{"formula": "V6MnCo", "sg": "P4/mmm", "case": "neutral Co vacancy, 32-atom cell", "xc": "r2SCAN+rVV10", "mean density of states in a window of roughly ±0.4 eV centred on EF [states/eV per atom]": 1.009}